Calculated properties

1. LaPd₂SbSn (space group P4/nmm): r2SCAN meta-GGA antimony 5p occupation number per atom 3.5, centroid of the occupied Sb 5p PDOS (EF = 0) -3.41 eV